Computed values

AlBiFe2O6 (space group R3), on the lattice of TiBiFe2O6 / PBE+U / net magnetic moment μ 0.00 μB/atom
tetragonal FeCo (space group No. 129) / WC / net magnetic moment μ 1.95 μB/atom [measured: FeCo (Pm-3m): saturation moment per atom = 2.42 μB (ordered alloy)]
rhombohedral Ag3Co (space group No. 166) / AM05 / net magnetic moment μ 0.42 μB/atom
rhombohedral MnPSe3 (space group No. 148) / LDA (remark: not the ground state) / net magnetic moment μ 0.90 μB/atom
tetragonal TiBrCl (space group No. 129) / LDA / net magnetic moment μ 0.67 μB/atom
LuEuWC2 (space group Pnma) / PBE+U / net magnetic moment μ 0.00 μB/atom
trigonal VTiS4 (space group No. 164) / SCAN / net magnetic moment μ 0.16 μB/atom
VSe2, sheet, on the lattice of MoSe2 / GGA-PBE / net magnetic moment μ 0.33 μB/atom
trigonal Zn7MnO8 (space group No. 156) / r²SCAN / net magnetic moment μ 0.31 μB/atom
AlGaMnS4, two-dimensional crystal, +3% uniaxial strain in its plane, at right angles to a shortest lattice vector / GGA-PBEsol / net magnetic moment μ 0.64 μB/atom
GeCr2SiTe6 (space group R3), +2.25% shear strain between [1-100] and [11-20] / rVV10 / net magnetic moment μ 0.60 μB/atom
tetragonal Mn2Na2AsSb (space group No. 99), -1.5% biaxial strain in the (001) plane / GGA-PBEsol / net magnetic moment μ 0.00 μB/atom